DFT results

SnScBaF [#129] | DFT (PBEsol) | bulk modulus B0 40 GPa
ZrTa4 [#87] | EAM (force field) (remark: without LO-TO splitting) | highest optical phonon frequency at Γ 185 1/cm
Ca4Fe4P4CN3 [I4mm] | DFT (PBEsol) | C33 272.7 GPa | C44 80.39 GPa | Hill-averaged Poisson ratio 0.254 | polycrystalline longitudinal sound velocity 7.558 km/s | polycrystalline shear wave velocity 4.339 km/s | ΘD (elastic) 605.5 K
AlNi3Y2Ge4 [#115] | MACE-MPA-0 (machine-learned potential) | bulk modulus B0 110 GPa
GaB2NP2 [#156], in the GaB2NAs2 lattice | HISS | theoretical band gap 2.08 eV
cerium fluorosulfide [#194] | DFT (r2SCAN) | net magnetic moment μ 0.33 μ_B/atom
AgYO3 [#167], in the YCuO3 lattice | DFT (r2SCAN) | theoretical band gap 0.00 eV
Hf4NbC4 [I4/m] | PET-MAD-S 1.6 (machine-learned potential) | average volume per atom 13.4 Å3/atom
Sn2Na4Ba2SeS5Te2 [#8] | DFT (PBEsol) | average volume per atom 27.1 Å3/atom
HgCd5S3Te3 [#8], -0.8% (001) biaxial strain | DFT (r2SCAN) | average volume per atom 30.0 Å3/atom
Cu3Ag4 [#139] | HSE12s | theoretical band gap 0.00 eV
InCu3CaS4 [#40] | DFT (r2SCAN) | average volume per atom 19.6 Å3/atom